Calculated properties

Co2 Cr1 Mo4 W5 [C2/m, No. 12] by DFT-PBEsol → D(E) averaged from about 0.4 eV below to about 0.4 eV above EF 1.229 states/eV per atom, Hill shear modulus 91.02 GPa, polycrystalline Young's modulus (Hill) 246.3 GPa, isotropic Poisson ratio (VRH) 0.353, longitudinal sound velocity vl (polycrystalline) 5.376 km s⁻¹, vt (polycrystal) 2.562 km s⁻¹
W1 Zn12 [Im3̄, No. 204] by DFT-HSE06 → D(E) averaged from about 0.4 eV below to about 0.4 eV above EF 0.225 states/eV per atom
Pd1 Pt3 Se8 [R3̄m, No. 166] by vdW-DF-cx → D(E) averaged from about 0.4 eV below to about 0.4 eV above EF 0.167 states/eV per atom
Ta12Cu3Ni [I4/mmm] by DFT (LDA) → D(E) averaged from about 0.4 eV below to about 0.4 eV above EF 0.869 states/eV per atom
Se8 Ta1 W3 [Imm2, No. 44], uniaxially strained by +0.5% along [100] by r²SCAN+D3(BJ) → D(E) averaged from about 0.4 eV below to about 0.4 eV above EF 0.252 states/eV per atom, strain-induced change in total energy 0.252 meV/atom, σ_uniaxial (tensile > 0) 0.892 GPa
niobium ditelluride [P6̄m2, No. 187] by HISS → D(E) averaged from about 0.4 eV below to about 0.4 eV above EF 0.647 states/eV per atom
Ag1 Co1 Rh6 [P4/mmm, No. 123] by DFT-HSE06 (remark: not the ground state) → D(E) averaged from about 0.4 eV below to about 0.4 eV above EF 0.812 states/eV per atom, largest on-site spin moment 2.484 μ_B
SiTe2 [Pa-3], -1.6% uniaxial strain along [111] by HISS → D(E) averaged from about 0.4 eV below to about 0.4 eV above EF 0.432 states/eV per atom